DFT results

| crystal | symmetry | system | theory | elastic stiffness coefficient c$_{33}$ [GPa] | elastic stiffness coefficient c$_{44}$ [GPa] | Poisson's ratio ν$_{H}$ in the Hill approximation | longitudinal sound velocity v$_{l}$ (polycrystalline) [km/s] | S-wave velocity of the polycrystalline material [km/s] | θ$_{D}$ from the mean sound velocity [K] |
|---|---|---|---|---|---|---|---|---|---|
| Al$_{2}$GeSe | I$\bar{4}$2d, tetragonal | pressure: 4 GPa | r²SCAN | 116.8 | 48.29 | 0.300 | 5.814 | 3.105 | 366.6 |